r²SCAN predicts that Ru2PdNiSiGe3 (Cm) has a density of electronic states g(E) within roughly 0.4 eV on either side of the Fermi level of 0.329 states/eV per atom and an E_mix (ref. Ru2PdNiGe4 and Ru2PdNiSi4, both Pm) of 6.270 meV per atom.
r²SCAN+SOC gives a Zr-on-Ca substitution (Zr(Ca)) in Sr2Ca6Ir (Fm-3m) (1 in 24) a density of electronic states g(E) within roughly 0.4 eV on either side of the Fermi level of 0.909 states/eV per atom.